PBEsol run on trigonal La3BiSe2 (lanthanum bismuth selenide) [P-3m1], (10-10) surface plane, 15.2 Å film finished: work function = 3.0 eV
rev-vdW-DF2 run on trigonal BaMgAsH [P3m1], selenium substituting for arsenic, 1 in 9 (remark: doubtful: it includes the strain energy of another functional's geometry) finished: substitution energy = 0.1 eV